First-principles data

K2GeAs2 in Ibam, bands: hse06, direction: fastest, kelvin: 300, field: 70, length: 50, deformation: 0.5 by ensemble Monte Carlo (on r2SCAN's valleys corrected by HSE06, with an input set by hand) (remark: with an input chosen by hand, with couplings borrowed from higher states) => drift velocity of electrons at 70 kV/cm 0.11 10⁷ cm/s, mean energy of electrons at 70 kV/cm 0.0415 eV, mean velocity of electrons over their first 50 nm at 70 kV/cm 0.11 10⁷ cm/s, electron mobility along the field by Monte Carlo 16 cm²/(V s)
cesium copper oxide CsCu3O2 in P-3m1 by DFT (r2SCAN) => net magnetic moment 0.00 μB/atom
bismuth manganese selenide Bi2MnSe4 in C2/m, temperature: 300, mass of: Bi, mass: 121.8 by Boltzmann equation in r2SCAN+rVV10, with Bi's mass set to 121.8 (remark: without scattering by spins) => lattice thermal conductivity along b at 300 K by the Boltzmann equation in r2SCAN, with one element's mass changed 1.74 W/(m K), lattice thermal conductivity along c at 300 K by the Boltzmann equation in r2SCAN, with one element's mass changed 0.66 W/(m K)
Ag3HfTe4 in P-43m, (110) surface by DFT (r2SCAN) => surface energy 0.38 J/m2
MgV2(AsO4)2F2 in P1 by r2SCAN+U => calculated least direct gap 1.68 eV, calculated band gap with spin-orbit coupling 1.66 eV
Sr6N3Cl2F in P-3m1 by BSE on r2SCAN => linear dichroism of the Cl K edge 0.08 Mb, depth of the Cl K edge's first peak under the conduction band by the Bethe-Salpeter equation -1.7 eV
potassium copper zirconium selenide KCuZrSe3 in Cmcm by ensemble Monte Carlo (on r2SCAN's valleys corrected by HSE06) (remark: with imaginary phonons left out, with couplings borrowed from higher states, still rising where the simulation ends) => maximum drift velocity of electrons 0.62 10⁷ cm/s
monoclinic TmNbO4 by hybrid DFT (HSE06) (remark: 4f levels left out) => calculated least direct gap 5.47 eV, calculated band gap with spin-orbit coupling 5.29 eV